DFT results

reaction step Ta(NH3)F(ad) → Ta(NH2)(HF)(ad) over ε-TaN(10-11) with nitrogen termination / RPBE//rev-vdW-DF2 / ETS − EIS, with the adsorbed reactant as initial state 2.00 eV
bare rutile SnO2(110), ordered monolayer of the thiol C4H10S (R-SH → RS* + H*, R = butyl, H* on a surface anion) / BEEF-vdW on rev-vdW-DF2 geometries (remark: this kind of calculation missed its lab check; sensitive to the slab's thickness; at one density or more, the slab's gap closes, so charge may pass between its sides) / packing density with the lowest energy per molecule among 2.33, 3.11 and 4.66 2.33 molecules/nm²
bare Si(100) slab with buckled Si–Si dimers in p(2×2) periodicity, reaction AsH3 → AsH2* + H*, 1.18 nm² supercell / HSE06-D3(BJ)//r2SCAN+rVV10 (remark: not checked against measurements) / ΔE_rxn (separated reactants → adsorbed products) -2.42 eV
the gas-phase dissociation Zr(OiPr) → Zr + OiPr / CCSD(T)//ωB97X-D3(BJ) (remark: not checked against measurements; an atom's spin-orbit lowering may be too small) / BDE at 0 K 5.06 eV
gas-phase dissociative ionization e⁻ + SnF(dmamp) → SnF + dmamp⁺ (rearranged) + 2 e⁻, dmamp: 1-dimethylamino-2-methyl-2-propoxo / PBE0-D3(BJ)//ωB97X-D3(BJ) (remark: not checked against measurements) / thermochemical threshold at 0 K 8.94 eV
amorphous Si3N4 with 4.3 NH2 and 4.3 NH per nm², surface N atom (bonded to 3 Si, and to C of the adsorbate; 1.4 Å below the adsorbate-free surface's top heavy atom) beside intact adsorbed MeCHO, coverage 0.86 per nm² / PBEsol ΔSCF on r2SCAN+rVV10 geometries (remark: its lab check passed, but had no case like this; one small patch, and a learned potential made the glass; the surface is metastable, as it has a lower form; at best metastable, as a reacted form is lower) / BE(N 1s) relative to E_vac of the surface prior to adsorption (single-line experimental calibration) 402.74 eV / N 1s core-level shift with respect to the substrate line 1.57 eV
amorphous In-Zn mixed oxide with a molar In-to-Zn ratio of 1:5, O atom (bonded to 1 In and 3 Zn at 1.89 to 2.41 Å), pristine, quenched model 2 / LAK on r2SCAN geometries (remark: such values missed their lab check; a learned potential made the glass) / C_Q(¹⁷O) 3.66 MHz
amorphous SiO2 with 4.1 OH/nm², reaction O-[C4H12NSi]* + Ru(EtCp)2 → O-Ru(EtCp)* + [C4H12NSi]EtCp (Ru(EtCp)2 = bis(ethylcyclopentadienyl)ruthenium) at a full inhibitor layer of bis(dimethylamino)dimethylsilane (bound by SiMe2(NMe2)2 + H* → SiC4H12N* + C2H7N; 2.1 per nm²), 1.45 nm² slab cell, gas phase at 10 Pa / transition-state theory on ωB97M-V//r2SCAN+rVV10 (remark: not checked against measurements; from a constrained structure, not a true saddle; one patch of a glass that a learned potential made; the slab has a lower form; with estimated vibrations) / log10 of the surface reaction rate constant relative to the adsorbed state, k in s⁻¹, T = 250 °C -30.9
polar Pca2₁ phase of Hf0.5Zr0.5O2 with 6.25 cat.% Gd and compensating vacancies on 1.56% of O sites, coherently strained (111) film, +3% biaxial, disorder represented by one Hf15Zr15Gd2O63 quasirandom cell, single ferroelectric domain, 1-axis long, 3-axis parallel to the fluorite-referenced polarization / r²SCAN (remark: not checked against measurements; the polar phase is strongly distorted) / stiffness matrix element C11 160 GPa / stiffness matrix element C22 319 GPa / stiffness matrix element C33 331 GPa / stiffness matrix element C23 77 GPa / stiffness matrix element C13 19 GPa / stiffness matrix element C12 31 GPa
TaF + H channel of gas-phase TaHF dissociation / r2SCAN-D4//ωB97X-D3(BJ) (remark: not checked against measurements; a ground state's spin is unsure) / BDE at 0 K 3.11 eV
4H-SiC (space group P63mc), Fe on Si's site, 4H polytype, charge 0, spin 2, on the hexagonal site of Si, about Cs symmetry, nucleus: Si with 4 C at 1.86 to 1.89 Å, 3.09 Å from the atom with the most spin, the higher in isotropic coupling's size of 2 such / DD-PBE0 on HSE06 geometries / ∫(ρ↑ − ρ↓) dV over the atom's Voronoi cell 0.024 electrons
aqueous [WO2Cl2(H2O)2], octahedral, singlet / ωB97M-V/SMD//B3LYP-D4 with 12 explicit outer waters / net intrinsic atomic orbital charge of the outer-sphere water molecules 0.21 e
amorphous form of In2O3, In atom (bonded to 6 O at 2.11 to 2.59 Å), pristine, quenched model 4 / LAK on r2SCAN geometries (remark: such values missed their lab check, which had only other elements; a learned potential made the glass) / indium-115 quadrupolar coupling C_Q 218 MHz
F-Ge(100) surface (2×1, 1 F on each dimer atom), etch step (*Ge)2GeF2 + HF(g) → (*Ge)GeF3 + *GeH (HF breaking the Ge-Ge back bond; once the site has reacted with 1 F2), 1.28 nm² surface cell / r2SCAN+rVV10 / ZPE correction to Ea (adsorbed state → TS) -0.04 eV / change in zero-point energy from the separated reactants to the transition state 0.03 eV / zero-point contribution to the adsorption energy of the reactant 0.07 eV / ΔE_ZPE for forming the product from the separated reactants 0.01 eV
gas-phase dissociation BeMe⁺ → Be + CH3⁺ / ωB97M-V//ωB97X-D3(BJ) (remark: not checked against measurements) / ΔE_diss(0 K) 4.22 eV
gaseous Mo(NH2)3, name: triamidomolybdenum / PBE0-D3(BJ)//ωB97X-D3(BJ) (remark: not checked against measurements) / vertical IP 8.07 eV / ionization energy (adiabatic) 6.67 eV / E(neutral) − E(anion) with both at the neutral equilibrium geometry 0.14 eV / adiabatic electron affinity 0.19 eV / VDE (anion) 0.16 eV
fluorite-type CoSi2 (space group Fm-3m), Pd on Co's site / RPBE (remark: not checked against measurements) / defect relaxation volume 8.6 Å3 / slope of the defect formation energy versus biaxial strain in the (001) plane (tensile positive) -69 meV/% / dE_f/dε (uniaxial stress ∥ [100], tensile ε > 0) -21 meV/%
initially bare (10-10) surface of AlN after replacing 1.1 N per nm² with 3 F each, 0.93 nm² surface cell / rev-vdW-DF2//r2SCAN+rVV10 / ΔE_vac vs. the unmodified surface (referenced to the potential deep in the slab) 1.16 eV
the gas-phase reaction [Nb(OEt)5]2 → 2 Nb(OEt)5 / a collision-limit estimate on ωB97M(2)//PBE0-D3(BJ) (remark: not checked against measurements) / log10 of an upper bound on the high-pressure rate constant in s⁻¹ at 200 °C 4.9 / log10 of an upper bound on the high-pressure rate constant in s⁻¹ at 300 °C 7.8 / log10 of an upper bound on the high-pressure rate constant in s⁻¹ at 400 °C 9.9
Ni(PF3)3 adsorbed on Si-terminated NiSi2(111) / rev-vdW-DF2 (remark: this method missed its lab check) / formation energy (reference phases: Ni(s), HF(g), PH3(g), H2(g)) -6.42 eV
single F-for-O substitution in amorphous-phase Ga2O3, charge: +1, species: fluoride, F neighbors: Ga 1.93 Å, Ga 2.20 Å / r²SCAN (remark: a learned potential made the glass) / harmonic frequency of the defect's highest localized mode with the host clamped 390 cm-1 / Bader charge q_Bader of that F -0.81 e
gaseous Fe(C6H6), name: (benzene)iron / r2SCAN-D4//ωB97X-D3(BJ) (remark: not checked against measurements; a ground state's spin is unsure) / adiabatic electron affinity 0.62 eV / VDE (anion) 0.65 eV
amorphous Ga-Zn mixed oxide with a molar Ga-to-Zn ratio of 1:5, Zn atom (bonded to 4 O at 1.94 to 2.01 Å), pristine, quenched model 1 / HSE06 on r2SCAN geometries (remark: such values missed their lab check; a learned potential made the glass) / ⁶⁷Zn quadrupole coupling C_Q (eQV_zz/h) 21.8 MHz
shandite Sn2Ni3S2, r2SCAN lattice parameters and atomic positions / HSE / mean Fermi velocity vF 7.54 ×10⁵ m/s
gas-phase reaction TeMe2 + H2O → TeMe(OH) + CH4 / PBE0-D3(BJ) (remark: not checked against measurements) / ΔH(298 K) of reaction 18.1 kJ mol⁻¹ / molar reaction entropy Δ_rS_m at 298 K and 1 bar -1 J/(mol K)
CH3CNCH3 adsorbed on Ru/Si-terminated CsCl-type RuSi(110) / optB88-vdW//rev-vdW-DF2 (remark: the same calculation in rev-vdW-DF2 missed its lab check) / formation energy E_f with respect to gaseous CH4, NH3 and H2 2.48 eV
P substitutional at the S site of freestanding single-layer 2H-WS2 / dielectric-dependent range-separated hybrid r2SCAN (remark: depends on the cell's size; a charge is only barely stable; such values missed their lab check) / (+1/0) charge transition level above the VBM 0.04 eV / (+1/0) charge transition level below the CBM 2.89 eV / (+1/0) charge transition level relative to the vacuum level -6.39 eV
reaction 1/2 [RhCl(CO)2]2(g) + 2 SiH2I2(g) → RhSi(s) + SiI4(g) + 2 CO(g) + 3/2 H2(g) + HCl(g) / ωB97M(2) with measured sublimation enthalpies and rev-vdW-DF2's formation energy of the solid (remark: the same calculation in ωB97M-V missed its lab check) / ΔH_rxn(298 K) -0.68 eV
first intermediate in the aqueous cleavage of the Si-O bond of Si(OH)2-O in the ring Si(OH)2O(SiH2O) (a cluster model of strained SiO2) by water, 3 further explicit waters, in pure water, associative path; at this point: adduct / ωB97M-V/SMD//B3LYP-D4 / Si-O Wiberg bond order (bond to the leaving group) 0.61 / charge of the central Si in Knizia's intrinsic atomic orbital scheme 1.86 e / partial charge on the leaving oxygen from intrinsic atomic orbital analysis -1.02 e
gas-phase reaction AlH2Et → AlH3 + C2H4 / PBE0-D3(BJ) (remark: not checked against measurements) / ΔH(298 K) of reaction 134.9 kJ mol⁻¹ / molar reaction entropy Δ_rS_m at 298 K and 1 bar 122 J/(mol K)
Al-doped rutile TiO2 with 2 Al replacing Ti and 1 O vacancy per 16 formula units, lowest-energy configuration found, (100) film under +1% biaxial strain, space group P1, ideal rutile axes / LDA (remark: not checked against measurements; the rutile cell can't hold a distortion that may lower it) / unit-cell dimension a 4.480 Å / unit cell parameter b 4.582 Å / lattice parameter c 2.941 Å / cell volume per formula unit 30.18 Å3 / largest departure of a unit-cell angle from 90° 1.0 °
amorphous Al2O3 with 7.2 OH/nm², reaction W(CO)6 → W(CO)5* + CO at a full inhibitor layer of aniline (bound by aniline + OH* → C6H6N* + H2O; 4.5 per nm²), 1.11 nm² slab cell, gas phase at 10 Pa / transition-state theory on r2SCAN+rVV10 (remark: not checked against measurements; from a constrained structure, not a true saddle; one patch of a glass that a learned potential made; the final products' energy is unknown; the slab has a lower form; with estimated vibrations) / log10 of net reaction events per site per second at 150 °C, disregarding competing reactions -83.4 / log10 of net reaction events per site per second at 250 °C, disregarding competing reactions -67.6 / log10 of net reaction events per site per second at 350 °C, disregarding competing reactions -56.8